formula & space group & functional & result \\
\hline
tetragonal Nb$_2$VZn & #123 & HSE06 & formation energy per atom -0.04 eV/atom \\
cubic TaNbMoNi & #216 & WC & mean density of states in a window of roughly ±0.2 eV centred on E$_F$ 1.130 states/eV per atom; average v$_F$ 3.142 10⁵ m/s \\